Calculated properties

double perovskite Ba2CaIrO6 by PBEsol (remark: not the ground state; doubtful) -> density of states within about 0.2 eV of the Fermi energy 0.388 states/eV per atom, spin polarization near the Fermi level 24.29 %
VPtTe4 [P2/m], under 6 GPa by PET-OMat-S (machine-learned potential) -> cell volume per atom 23.8 Å^3/atom